[rev-vdW-DF2] pristine Ni(111), ordered monolayer of the amine C8H19N (R-NH2 → RNH2*, R = octyl) (remark: not checked against measurements; a small difference, which magnifies errors): reaction energy per added molecule (on going from 3.85 to 4.81 per nm², negative if favourable) = -1.3 eV
[rev-vdW-DF2] bare ZrN(100), ordered monolayer of the carboxylic acid C5H10O2 (R-COOH → RCOO* + ½ H2, R = butyl) (remark: not checked against measurements; a small difference, which magnifies errors): reaction energy per added molecule (on going from 3.18 to 3.82 per nm², negative if favourable) = -2.8 eV, reaction energy per added molecule (on going from 3.82 to 4.77 per nm², negative if favourable) = -3.1 eV
[r2SCAN+rVV10 on rev-vdW-DF2 geometries] pristine (001) facet of monoclinic-phase HfO2, ordered monolayer of the carboxylic acid C7HF5O2 (R-COOH → RCOO* + H*, R = pentafluorophenyl, H* on a surface anion) (remark: not checked against measurements; the surface may rebuild to a lower form; a small difference, which magnifies errors; at one density or more, includes a rearrangement of the surface): reaction energy per added molecule (on going from 2.53 to 3.79 per nm², negative if favourable) = -2.7 eV
[rev-vdW-DF2] pristine Ag(111), ordered monolayer of the carboxylic acid C11H5F17O2 (R-COOH → RCOO* + ½ H2, R = 1H,1H,2H,2H-perfluorodecyl) (remark: not checked against measurements; a small difference, which magnifies errors): reaction energy per added molecule (on going from 2.32 to 2.78 per nm², negative if favourable) = -1.2 eV, reaction energy per added molecule (on going from 2.78 to 3.47 per nm², negative if favourable) = -1.1 eV
[rev-vdW-DF2] bare AlN(10-10), ordered monolayer of the carboxylic acid C12H24O3 (R-COOH → RCOO* + H*, R = 11-hydroxyundecyl, H* on a surface anion) (remark: not checked against measurements; a small difference, which magnifies errors): reaction energy per added molecule (on going from 2.59 to 3.24 per nm², negative if favourable) = -5.6 eV, reaction energy per added molecule (on going from 3.24 to 4.32 per nm², negative if favourable) = -3.6 eV
[BEEF-vdW on rev-vdW-DF2 geometries] bare MgO(100), ordered monolayer of the carboxylic acid C7H6O2 (R-COOH → RCOO* + H*, R = phenyl, H* on a surface anion) (remark: not checked against measurements; a small difference, which magnifies errors): reaction energy per added molecule (on going from 3.25 to 3.79 per nm², negative if favourable) = -2.7 eV, reaction energy per added molecule (on going from 3.79 to 4.55 per nm², negative if favourable) = -0.6 eV
[r2SCAN+rVV10 on rev-vdW-DF2 geometries] bare Rh(111), ordered monolayer of the carboxylic acid C7H6O2 (R-COOH → RCOO* + ½ H2, R = phenyl) (remark: not checked against measurements; a small difference, which magnifies errors): reaction energy per added molecule (on going from 3.22 to 4.02 per nm², negative if favourable) = -1.9 eV, reaction energy per added molecule (on going from 4.02 to 4.60 per nm², negative if favourable) = -1.3 eV
[r2SCAN+rVV10 on rev-vdW-DF2 geometries] unmodified GaN (10-10) surface, ordered monolayer of the phosphonic acid C6H6F9O3P (R-PO(OH)2 → RPO3H* + H*, R = 1H,1H,2H,2H-perfluorohexyl, H* on a surface anion) (remark: not checked against measurements; a small difference, which magnifies errors; at one density or more, protons moved, so the layer isn't quite the equation's product): reaction energy per added molecule (on going from 2.03 to 2.43 per nm², negative if favourable) = -5.3 eV, reaction energy per added molecule (on going from 2.43 to 3.04 per nm², negative if favourable) = -6.5 eV
[optB88-vdW on rev-vdW-DF2 geometries] pristine (110) surface of rutile GeO2, ordered monolayer of the sulfonic acid C18H38O3S (R-SO3H → RSO3* + H*, R = octadecyl, H* on a surface anion) (remark: not checked against measurements; sensitive to the slab's thickness; a small difference, which magnifies errors): reaction energy per added molecule (on going from 2.80 to 3.74 per nm², negative if favourable) = -3.3 eV
[rev-vdW-DF2] unmodified NiAl (110) surface, ordered monolayer of the carboxylic acid C7H6O2 (R-COOH → RCOO* + ½ H2, R = phenyl) (remark: not checked against measurements; a small difference, which magnifies errors): reaction energy per added molecule (on going from 3.46 to 4.33 per nm², negative if favourable) = -2.2 eV
[r2SCAN+rVV10 on rev-vdW-DF2 geometries] diamond(111) fully terminated by H, one H per top-layer C atom, ordered monolayer of the alkyne C12H5F17 (C-H* + R-C≡CH → C-CH=CHR*, R = 1H,1H,2H,2H-perfluorodecyl) (remark: not checked against measurements; a small difference, which magnifies errors): reaction energy per added molecule (on going from 2.61 to 3.04 per nm², negative if favourable) = -3.2 eV, reaction energy per added molecule (on going from 3.04 to 3.65 per nm², negative if favourable) = -2.0 eV
[r2SCAN+rVV10 on rev-vdW-DF2 geometries] bare monoclinic WO3(001), ordered monolayer of the carboxylic acid C7H5F9O2 (R-COOH → RCOO* + H*, R = 1H,1H,2H,2H-perfluorohexyl, H* on a surface anion) (remark: not checked against measurements; a small difference, which magnifies errors; at one density or more, protons moved, so the layer isn't quite the equation's product): reaction energy per added molecule (on going from 1.84 to 3.69 per nm², negative if favourable) = -2.0 eV